chromium selenide bromide (space group P3m1), two-dimensional crystal, 1 layer
functional: rVV10
⟨dNN⟩: 2.554 angstrom
out-of-plane distance between the outermost atoms: 2.982 angstrom
unit cell dimension a: 3.644 angstrom

Zn3AsPO8 (space group P1)
functional: SevenNet-l3i5 (machine-learned potential)
incompressibility: 69 GPa

NiFeSr2O6 (space group Fm-3m), Mn atom occupying a Fe lattice site (MnFe), 1 in 4
functional: HSE
remark: doubtful: it includes the strain energy of another functional's geometry
ΔE_sub: -0.7 eV

TiMoAl6 (space group P4/mmm)
functional: r²SCAN
average DOS within approximately ±0.4 eV of the Fermi level: 0.289 states/eV per atom

Pb2Pt (space group I4/mcm), Ag atom occupying a Pb lattice site (AgPb), 1 in 16
functional: r²SCAN
unit cell dimension a: 6.980 angstrom
c lattice constant: 5.766 angstrom
mean distance between the dopant and its 15 nearest neighbours: 3.371 angstrom
volume change per atom: -1.871 %

Fe2CaBa3O9 (space group P-3m1), Al atom occupying a Fe lattice site (AlFe), 1 in 4
functional: SCAN+rVV10
remark: doubtful: the moment doesn't fit the electron count, so bands are partly filled on this k-mesh
total magnetic moment per cell: 1.972 μB
highest spin moment of any atom: 2.374 μB

Al4NiGdGe2 (space group R-3m), Sn atom occupying a Ge lattice site (SnGe), 1 in 8
functional: SevenNet-l3i5 (machine-learned potential)
ΔE_sub: 0.7 eV

beta-AuTi3, Cr atom occupying an Au lattice site (CrAu), 1 in 8
functional: OFR2
average DOS within approximately ±0.4 eV of the Fermi level: 1.233 states/eV per atom